First-principles data

Task: estimate the ωB97M-V//ωB97X-D3(BJ) result for gaseous SiH3(OCH2CF3) (name: (2,2,2-trifluoroethoxy)silane).
Answer: change in cation energy upon optimization from the neutral structure to loosely bound fragments -0.55 eV

Q: What does ωB97M-V//PBE0-D3(BJ) give for the gas-phase reaction Ta(NtBu)H(NEtMe)2 → Ta(NtBu)(NEtMe) + HNEtMe (remark: not checked against measurements; the saddle lies below the separated products)?
A: The ΔH^‡(298 K), single step is 246.4 kJ mol⁻¹, the one-step activation free energy at 298 K and 1 bar is 250 kJ mol⁻¹, the one-step activation free energy at 500 K and 1 bar is 252 kJ mol⁻¹ and the one-step activation free energy at 700 K and 1 bar is 255 kJ mol⁻¹.

Task: estimate the HSE06 result for oxygen interstitial in melt-quenched amorphous InGaZnO4 (270 K/ps) (at a site where it rests at charge 0 as a peroxide ion, with O bonded to Ga at 1.84 Å, Zn at 2.01 Å, and O bonded to In at 2.13 Å) (remark: a learned potential made the glass; not checked against measurements, and a related check on crystals missed; the RPA puts such levels lower in energy; one site in one model).
Answer: (0/-2) CTL below the CBM 0.99 eV

Q: What does RPBE + dilute-defect thermodynamics give for ScSi (Cmcm, #63) (0.2 at.% excess Si) (remark: the same calculation in r2SCAN missed its lab check on diffusion in compounds)?
A: The effective activation energy for diffusion via Sc vacancies along the b axis at 300 °C (formation + migration) is 3.26 eV, the Q_eff ∥ b (300 °C, Sc antisite-vacancy pair, formation + migration) is 12.12 eV and the effective activation energy for diffusion via Sc interstitials along the b axis at 300 °C (formation + migration) is 8.41 eV.

Q: What does r²SCAN give for a Mo_{i} center in AlAs (remark: the spin is unsure; a lower state may be missing)?
A: The number of unpaired spins in charge state +2 is 2, the number of unpaired spins in charge state +1 is 1, the number of unpaired spins in charge state 0 is 0.0, the μ_Mo in the PAW sphere at defect charge state q = +2 is 1.42 Bohr magnetons and the μ_Mo in the PAW sphere at defect charge state q = +1 is 0.71 Bohr magnetons.

Task: estimate the r²SCAN+rVV10 result for w-AlN:La with La at 16.7% of cation sites ((0001) film at +3% biaxial strain, one quasi-random Al40La8N48 cell).
Answer: mean Z* of Al normal to the c axis 2.61 e, average cc component of the Born effective charge tensor of Al 2.73 e, mean Z* of La normal to the c axis 3.75 e, average cc component of the Born effective charge tensor of La 4.00 e, mean Z* of N normal to the c axis -2.80 e and average cc component of the Born effective charge tensor of N -2.95 e

Q: What does LDA give for the anatase polymorph of TiO2 with substitution of 2 Ti by Y and 2 O by Cl in every 8 formula units (lowest arrangement found, stress-free) (remark: the same calculation in r2SCAN+rVV10 missed its lab check; functionals give different forms of the anatase cell; these methods wrongly put other TiO2 phases below rutile)?
A: The relative phase energy E − E(rutile) is 22.0 meV per formula unit.

Q: What does DD-PBE0 on HSE06 geometries give for a Mo_{i} center in monoclinic HfO2 (charge -3, spin 1/2, about C1 symmetry, nucleus: Mo with 4 O at 2.10 to 2.23 Å and 6 Hf at 2.55 to 2.75 Å, part of the defect and with the most spin) (remark: not checked against measurements; this charge is never the stable one)?
A: The ⁹⁵Mo quadrupolar coupling constant CQ is -8.18 MHz.